{"formula": "Ti2ScN", "sg": "R3m, rhombohedral", "case": "in the unit cell of Ti2InN", "xc": "DFT (PBEsol)", "density of states within about 0.2 eV of the Fermi level [states/eV per atom]": 0.842, "mean Fermi velocity [10⁵ m/s]": 1.989}
{"formula": "Mg4Li3Ge", "sg": "R-3m, rhombohedral", "xc": "rMS-RPBEl", "density of states within about 0.2 eV of the Fermi level [states/eV per atom]": 0.369}
{"formula": "Ti4FeNi3", "sg": "P4/mmm, tetragonal", "xc": "TM", "density of states within about 0.2 eV of the Fermi level [states/eV per atom]": 1.158}
{"formula": "B4N2PSb", "sg": "R3m", "xc": "OFR2", "density of states within about 0.2 eV of the Fermi level [states/eV per atom]": 0.144}
{"formula": "Zr3TiC2Sn2", "sg": "P3m1, trigonal", "case": "+3.6% uniaxial strain parallel to [11-20]", "xc": "optB86b-vdW", "density of states within about 0.2 eV of the Fermi level [states/eV per atom]": 0.448}
{"formula": "V2CrS4Se2", "sg": "P3m1, trigonal", "case": "(0001)-plane biaxial strain: +1.5%", "xc": "rev-vdW-DF2", "density of states within about 0.2 eV of the Fermi level [states/eV per atom]": 0.481, "spin polarisation near the Fermi level [%]": -42.00, "largest spin moment on one atom [μB]": 0.716, "energy relative to the unstrained cell [meV/atom]": 4.834, "mean in-plane stress, positive in tension [GPa]": 2.940}
{"formula": "Y3RuSn3Ge2", "sg": "P-62m, hexagonal", "case": "-0.75% uniaxial strain parallel to [1-100]", "xc": "SG4", "density of states within about 0.2 eV of the Fermi level [states/eV per atom]": 0.550}
{"formula": "Fe2Pt3Ni2", "sg": "Cm", "case": "-1% biaxial strain in the (010) plane", "xc": "DFT (PBEsol)", "density of states within about 0.2 eV of the Fermi level [states/eV per atom]": 1.030, "spin polarisation near the Fermi level [%]": -46.54, "largest spin moment on one atom [μB]": 2.889, "energy relative to the unstrained cell [meV/atom]": 3.803, "mean in-plane stress, positive in tension [GPa]": -4.222}